Calculated properties

PtZn [P2₁3], (001) surface, 9.7 Å thick film by PET-OMat-S (machine-learned potential) -> specific surface energy 1.14 J m-2
ZnMgSe₂ [R3m], (11-20) surface, 8.2 Å thick film by GGA-PBEsol -> specific surface energy 0.43 J m-2